First-principles data

With HSE06 hybrid DFT, we obtain for O-site vacancy in amorphous quaternary In–Ga–Zn–O, In:Ga:Zn = 3:2:1 (mean of 5 O sites, each with 1 In + 2 Ga nearest neighbours, EF = CBM, against ½O₂) (remark: a learned potential made the glass; not checked against measurements) a formation energy at charge +2 of 2.92 eV.